Calculated properties

amorphous indium gallium oxide with an atomic In:Ga ratio of 2:1, In atom (bonded to 5 O; 3.85 Å from the defect) at interstitial H (charge +1; as a hydroxyl; nearest metals In at 2.4 Å, In at 2.6 Å, In at 2.7 Å, In at 2.7 Å and Ga at 2.9 Å) by LAK on r²SCAN geometries (remark: such values missed their lab check, which had only other elements; a learned potential made the glass) => ¹¹⁵In NMR quadrupolar coupling parameter C_Q -272 MHz
a-InGaZnO$_{4}$, In atom (bonded to 5 O and 1 H; to 5 O without the defect; 1.79 Å from the defect) at interstitial H (charge -1; as H on metal; nearest metals In at 1.8 Å, In at 1.8 Å, Ga at 2.7 Å, Ga at 3.1 Å and In at 3.2 Å) by LAK on r²SCAN geometries (remark: such values missed their lab check, which had only other elements; a learned potential made the glass; usually not the lowest form at this charge) => ¹¹⁵In NMR quadrupolar coupling parameter C_Q -245 MHz
amorphous InGaZnO_x (In/Ga/Zn molar ratio 10/1/1), In atom (bonded to 6 O at 2.08 to 2.46 Å), melt-quench model no. 1, without defects by DFT (r2SCAN) (remark: such values missed their lab check, which had only other elements; a learned potential made the glass; the sign means little, as η is near 1) => ¹¹⁵In NMR quadrupolar coupling parameter C_Q -198 MHz, EFG tensor asymmetry 0.96
amorphous indium gallium oxide with an atomic In:Ga ratio of 3:1, In atom (bonded to 6 O; 3.01 Å from the defect) at interstitial H (charge -1; as a hydroxyl; nearest metals Ga at 2.4 Å, Ga at 2.5 Å, In at 2.7 Å, Ga at 2.8 Å and In at 3.0 Å) by LAK on r²SCAN geometries (remark: such values missed their lab check, which had only other elements; a learned potential made the glass; it may ionize in a larger cell; metals trap two of the electrons, and in HSE06 such forms are almost never as stable as charge +1; includes a lasting rearrangement of the glass) => ¹¹⁵In NMR quadrupolar coupling parameter C_Q 213 MHz
amorphous In2O3, In atom (bonded to 6 O; to 7 O without the defect; 3.52 Å from the defect) at an O vacancy (charge +2; the missing O was bonded to 3 In; nearest metals In at 2.1 Å, In at 2.5 Å, In at 3.3 Å, In at 3.4 Å and In at 3.5 Å) by LAK on r²SCAN geometries (remark: such values missed their lab check, which had only other elements; a learned potential made the glass; includes a lasting rearrangement of the glass) => ¹¹⁵In NMR quadrupolar coupling parameter C_Q -153 MHz
amorphous In-Ga-Zn oxide (In:Ga:Zn = 2:3:1), In atom (bonded to 6 O at 2.10 to 2.45 Å), defect-free, quenched sample 2 by r²SCAN with semicore states (remark: such values missed their lab check, which had only other elements; a learned potential made the glass) => ¹¹⁵In NMR quadrupolar coupling parameter C_Q -227 MHz
amorphous InGaZnO_x (In/Ga/Zn molar ratio 2/2/1), In atom (bonded to 5 O at 2.06 to 2.19 Å), melt-quench model no. 6, without defects by LAK on r²SCAN geometries (remark: such values missed their lab check, which had only other elements; a learned potential made the glass) => ¹¹⁵In NMR quadrupolar coupling parameter C_Q 206 MHz
amorphous InGaZnO_x (In/Ga/Zn molar ratio 1/3/2), In atom (bonded to 6 O at 2.08 to 2.28 Å), melt-quench model no. 4, without defects by HSE06 on r²SCAN geometries (remark: such values missed their lab check, which had only other elements; a learned potential made the glass) => ¹¹⁵In NMR quadrupolar coupling parameter C_Q -233 MHz
amorphous indium zinc oxide with an atomic In:Zn ratio of 2:1, In atom (bonded to 5 O; 2.54 Å from the defect) at an O vacancy holding two H (charge +2; as one H on metal and a hydroxyl; the missing O was bonded to 4 In; nearest metals In at 2.1 Å, In at 2.2 Å, In at 2.7 Å, In at 3.1 Å and In at 3.5 Å) by LAK on r²SCAN geometries (remark: such values missed their lab check, which had only other elements; a learned potential made the glass) => ¹¹⁵In NMR quadrupolar coupling parameter C_Q -350 MHz
amorphous In-Ga-Zn oxide (In:Ga:Zn = 4:1:1), In atom (bonded to 6 O at 2.09 to 2.40 Å), defect-free, quenched sample 3 by LAK on r²SCAN geometries (remark: such values missed their lab check, which had only other elements; a learned potential made the glass) => ¹¹⁵In NMR quadrupolar coupling parameter C_Q -119 MHz
amorphous InGaZnO_x (In/Ga/Zn molar ratio 3/1/2), In atom (bonded to 6 O at 2.07 to 2.49 Å), melt-quench model no. 3, without defects by HSE06 on r²SCAN geometries (remark: such values missed their lab check, which had only other elements; a learned potential made the glass) => ¹¹⁵In NMR quadrupolar coupling parameter C_Q 295 MHz
amorphous In-Ga-Zn oxide (In:Ga:Zn = 3:1:1), In atom (with a share of the trapped electrons; neighbours O at 2.14, 2.17, 2.20 and 2.34 Å; nearest metal Ga at 2.73 Å; 1.45 Å from the defect) at an O vacancy (charge 0; the missing O was bonded to 2 In, 1 Ga and 1 Zn; nearest metals In at 1.4 Å, Ga at 1.7 Å, Zn at 2.5 Å, In at 2.5 Å and In at 3.7 Å) by DFT (r2SCAN) (remark: such values missed their lab check, which had only other elements; a learned potential made the glass) => ¹¹⁵In NMR quadrupolar coupling parameter C_Q -155 MHz, EFG tensor asymmetry 0.38